compound & system & functional & directionally averaged hole effective mass (harmonic mean) [m0] \\
\hline
antimonselite (diantimony triselenide) & two-dimensional structure, thickness of 2 layers & r2SCAN+D3(BJ) & 0.795 \\